Compound  System  Method  Remark  ΔE_seg (bulk Al substitutional reference, negative = exothermic segregation) [eV]
fcc Al Σ9 (221)[1-10] symmetrical tilt grain boundary with Cd impurity  substituting for Al 3.9 Å from the boundary plane, one solute atom per 0.96 nm²  r2SCAN  this method missed its lab check  -0.04